* NH4Br2 (space group P4/nmm): r2SCAN+rVV10 net spin moment 0.00 μB per atom
* YbZn2Al2 (space group I4/mmm): DFT-r2SCAN shear modulus of elasticity 47.6 GPa, Young's modulus E 118 GPa